Formula & Symmetry & System & lab value & Method & Result \\
\hline
Li$_2$TaAsO$_6$ & R3, rhombohedral & - & - & PBE & lowest optical phonon at the zone centre (negative if imaginary) 178.3 cm⁻¹ \\
ordered ZnS$_{0.5}$Se$_{0.5}$ & P$\bar{4}$m2, tetragonal & - & - & revPBE+D3 & lowest optical phonon at the zone centre (negative if imaginary) 70.84 cm⁻¹ \\
FePt$_2$Co & Pmmm, orthorhombic & - & - & PBEsol & lowest optical phonon at the zone centre (negative if imaginary) 85.02 cm⁻¹ \\
IrCuAl$_2$ & P4/mmm, tetragonal & -3% biaxial strain in the (100) plane & - & PBE & lowest optical phonon at the zone centre (negative if imaginary) 113.9 cm⁻¹ \\
rocksalt PbSe & - & +1.6% uniaxial strain along [110], other dimensions held & - & PBEsol & lowest optical phonon at the zone centre (negative if imaginary) 33.27 cm⁻¹ \\
Ca2MnCoO6 & P4/mmm & - & - & PET-OMat-S (machine-learned potential) & lowest optical phonon at the zone centre (negative if imaginary) 17.24 cm⁻¹ \\
Al6P5As & P-4m2 & at 3 GPa & - & PBEsol & lowest optical phonon at the zone centre (negative if imaginary) 74.23 cm⁻¹ \\
Li$_2$NbBiO$_6$ & R3, rhombohedral & - & - & SevenNet-l3i5 (machine-learned potential) & lowest optical phonon at the zone centre (negative if imaginary) 106.7 cm⁻¹ \\
hexagonal close-packed Li & - & +1% uniaxial strain along [11-20] & - & PET-MAD-S 1.6 (machine-learned potential) & lowest optical phonon at the zone centre (negative if imaginary) 127.8 cm⁻¹ \\
WRu$_3$ & Pmmm, orthorhombic & - & - & PBEsol & lowest optical phonon at the zone centre (negative if imaginary) 87.41 cm⁻¹ \\
ordered Cd$_{0.8}$Zn$_{0.2}$Se & Imm2, orthorhombic & - & - & Stillinger-Weber (force field) & lowest optical phonon at the zone centre (negative if imaginary) 60.42 cm⁻¹ \\
CdI2-type MgI$_2$ & - & +1.2% biaxial strain in the (0001) plane & - & PBE+D3(BJ) & lowest optical phonon at the zone centre (negative if imaginary) 66.16 cm⁻¹ \\
anatase TiO2 & I41/amd & -0.75% uniaxial strain along [001] & unstrained TiO2 (anatase, I41/amd): electronic permittivity 6.25 (at 600 nm), refractive index 2.6 (at 589 nm, natural mineral), size of the birefringence 0.073 (at 589 nm, uniaxial negative) & PBE & lowest optical phonon at the zone centre (negative if imaginary) 115.1 cm⁻¹; mean electronic relative permittivity 6.722; long-wavelength refractive index (mean over directions) 2.593; birefringence (extraordinary less ordinary index) -0.105 \\
ordered Sc$_{0.75}$Al$_{0.25}$N & C2/m, monoclinic & -0.8% biaxial strain in the (001) plane & - & PBEsol & lowest optical phonon at the zone centre (negative if imaginary) 196.6 cm⁻¹ \\
Rb$_2$Te & P6$_3$/mmc, hexagonal & at 4.5 GPa & - & LDA & lowest optical phonon at the zone centre (negative if imaginary) 52.40 cm⁻¹ \\
Na$_2$FeO$_4$ & Cmcm, orthorhombic & -0.8% biaxial strain in the (001) plane & - & PET-OMat-S (machine-learned potential) & lowest optical phonon at the zone centre (negative if imaginary) 17.25 cm⁻¹ \\
Li2CdPb & Fm-3m & - & - & PBEsol & lowest optical phonon at the zone centre (negative if imaginary) 73.57 cm⁻¹ \\
HfZrGe2O8 & I-4m2 & -3% biaxial strain in the (001) plane & - & PBEsol & lowest optical phonon at the zone centre (negative if imaginary) -33.63 cm⁻¹; mean electronic relative permittivity 4.418; long-wavelength refractive index (mean over directions) 2.102; birefringence (extraordinary less ordinary index) 0.092 \\
Pt$_3$NiGeSi$_3$ & Pm, monoclinic & - & - & SevenNet-l3i5 (machine-learned potential) & lowest optical phonon at the zone centre (negative if imaginary) 32.78 cm⁻¹ \\
GaNbC$_2$ & P6$_3$mc, hexagonal & +3% biaxial strain in the (11-20) plane, other dimensions held & - & PBEsol & lowest optical phonon at the zone centre (negative if imaginary) 80.37 cm⁻¹ \\
ordered Mg$_{0.5}$Zn$_{0.5}$O & Pmc2$_1$, orthorhombic & +2% uniaxial strain along [100], other dimensions held & - & rigid-ion Morse (force field) & lowest optical phonon at the zone centre (negative if imaginary) 102.4 cm⁻¹ \\
GeInSb3S7 & P3m1 & - & - & rVV10 & lowest optical phonon at the zone centre (negative if imaginary) -29.93 cm⁻¹ \\
Mn2ZrTiO6 & R3 & - & - & SevenNet-0 (machine-learned potential) & lowest optical phonon at the zone centre (negative if imaginary) 131.5 cm⁻¹ \\
Ti$_3$AuC & Pm$\bar{3}$m, cubic & on the lattice of Ti3TlC & - & MACE-MPA-0 (machine-learned potential) & lowest optical phonon at the zone centre (negative if imaginary) 56.42 cm⁻¹ \\
W$_4$Nb & I4/mmm, tetragonal & - & - & PET-OMat-S (machine-learned potential) & lowest optical phonon at the zone centre (negative if imaginary) 104.5 cm⁻¹ \\
zincblende GaSb & - & +2% uniaxial strain along [110] & - & PBE & lowest optical phonon at the zone centre (negative if imaginary) 204.7 cm⁻¹ \\
TiSiO$_4$ & P2, monoclinic & -1.5% uniaxial strain along [001] & - & rigid-ion Morse (force field) & lowest optical phonon at the zone centre (negative if imaginary) 31.76 cm⁻¹ \\
In$_2$AlSbAs$_2$ & I$\bar{4}$m2, tetragonal & - & - & PBE & lowest optical phonon at the zone centre (negative if imaginary) 40.91 cm⁻¹ \\
ZnGeH$_6$ & Imma, orthorhombic & - & - & PET-OMat-S (machine-learned potential) & lowest optical phonon at the zone centre (negative if imaginary) -331.4 cm⁻¹ \\
Ta$_2$S$_5$ & Pbam, orthorhombic & - & - & PET-MAD-S 1.6 (machine-learned potential) & lowest optical phonon at the zone centre (negative if imaginary) 28.50 cm⁻¹ \\
Ca$_2$HfSnO$_6$ & Pmm2, orthorhombic & - & - & MACE-MPA-0 (machine-learned potential) & lowest optical phonon at the zone centre (negative if imaginary) -154.2 cm⁻¹ \\
PbSiAs$_2$ & R3m, rhombohedral & - & - & revPBE+D3(BJ) & lowest optical phonon at the zone centre (negative if imaginary) 36.09 cm⁻¹ \\